Simulation summary

Ca3Cd2Ge4 (C2/m); SevenNet-0 (machine-learned potential); formation energy per atom -0.48 eV/atom
CaTaNO2 (I4/mcm); DFT (r2SCAN); formation energy per atom -2.66 eV/atom